Formula & Symmetry & System & Theory & Remark & Result \\
\hline
L12 Fe3Pt & Pm-3m & +4.5% uniaxial strain along [110], other dimensions held & r2SCAN meta-GGA & doubtful: the cells may differ in a second way, such as a distortion that only some of them made, so their differences needn't come from the stated change & mean density of states in a window of roughly ±0.2 eV centred on EF 0.846 states/eV per atom \\
Al₃Cu₃Ni & R3m, rhombohedral & - & HISS & - & mean density of states in a window of roughly ±0.2 eV centred on EF 0.254 states/eV per atom \\
AlWMo₄ & C2/m, monoclinic & biaxial ε∥ = +1%, (001) plane & HSEsol+SOC & - & mean density of states in a window of roughly ±0.2 eV centred on EF 0.406 states/eV per atom \\
Cu₅Ag₃ & P2/m, monoclinic & - & MS2 & doubtful: the k-mesh, or the interpolation on it, may be too coarse & mean density of states in a window of roughly ±0.2 eV centred on EF 0.295 states/eV per atom \\
hexagonal hafnium diboride & - & +1% uniaxial strain parallel to [1-100] & r2SCAN-L & - & mean density of states in a window of roughly ±0.2 eV centred on EF 0.105 states/eV per atom; total energy per atom referenced to zero strain 1.639 meV per atom; σ (uniaxial, tension positive) 5.593 GPa \\
L12 Co₃Pt & - & -2.4% biaxial strain in (110), no Poisson relaxation & TM & - & mean density of states in a window of roughly ±0.2 eV centred on EF 1.064 states/eV per atom; average band velocity magnitude at EF 3.204 10⁵ m/s; spin polarization ratio near the Fermi energy -64.39 %; max. atomic spin moment ms 1.762 Bohr magnetons \\
HfMo2 & Fd-3m & - & r2SCAN-L & - & mean density of states in a window of roughly ±0.2 eV centred on EF 0.530 states/eV per atom \\
Sn₂S & P6₃/mmc, hexagonal & - & HSE06 hybrid DFT & - & mean density of states in a window of roughly ±0.2 eV centred on EF 0.306 states/eV per atom \\
Pb₃Sn & Pmmn, orthorhombic & - & TPSS & - & mean density of states in a window of roughly ±0.2 eV centred on EF 0.238 states/eV per atom \\
AgSr₅ & P4/mmm, tetragonal & +2% biaxial strain in (100), no Poisson relaxation & r2SCAN meta-GGA & - & mean density of states in a window of roughly ±0.2 eV centred on EF 1.136 states/eV per atom; avg. in-plane stress (+ = tension) 0.704 GPa \\
Ir₃Si₂ & P-3m1, trigonal & biaxial ε∥ = +1%, (0001) plane & HSE12s & - & mean density of states in a window of roughly ±0.2 eV centred on EF 0.172 states/eV per atom \\
InIr₂B & Cmcm, orthorhombic & - & r2SCAN meta-GGA & - & mean density of states in a window of roughly ±0.2 eV centred on EF 0.280 states/eV per atom \\